Simulation summary

crystal & symmetry & case & functional & remark & result \\
\hline
nickel monosilicide & Pnma & S trapped at a vacancy of Si, S adjacent to 6 Ni and 2 Si, including the cost of creating the Si vacancy, relative to gas-phase S2 and pure silicon & r²SCAN+rVV10 on rescaled r²SCAN geometries & not checked against measurements & solution energy (without zero-point energy) 0.33 eV; solution energy (with zero-point energy from r2SCAN) 0.36 eV \\
one Mo interstitial in FSG (SiOF) with 7% F & - & charge state +2, E_F at midgap, averaged over the lowest-energy site of each cell & HSE06 on r²SCAN geometries & not checked against measurements; the glass is a bond-switching model & solution energy (against a free Mo atom) -0.71 eV \\